First-principles data

crystal & space group & case & theory & remark & electronic DOS in a window of about ±0.4 eV centered on the Fermi energy [states/eV per atom] \\
\hline
Mo1 N2 Ti1 & P-6 & substitutional Hf on the Ti site (Hf$_{\mathrm{Ti}}$) (site 1 of 3), Hf doping level: 16.7% & PBEsol & - & 0.191 \\
C5 Ge3 Pb2 Si4 Sn2 & Pm & - & r2SCAN+SOC & - & 0.175 \\
Ta6In5 & P63/mmc & - & r2SCAN+rVV10 & - & 0.453 \\
ordered Hf$_{0.5}$Zr$_{0.5}$Mo$_2$ & F-43m & - & PBEsol & - & 0.600 \\
B19 TiPt & - & neutral Pt antisite on the Ti site (Pt$_{\mathrm{Ti}}$), 32-atom supercell & r2SCAN & - & 0.820 \\
N1 Ta1 Zr1 & P31m & - & TPSS & - & 0.448 \\
Hf1 N3 Zr2 & Immm & substitutional C on the N site (C$_{\mathrm{N}}$) (site 1 of 2), C doping level: 16.7% & revPBE & doubtful: the k-mesh, or the interpolation on it, may be too coarse & 0.280 \\
GST-124 (GeSb$_2$Te$_4$) & R-3m & substitutional Al on the Ge site (Al$_{\mathrm{Ge}}$), 1 out of 4 & r2SCAN & - & 0.401 \\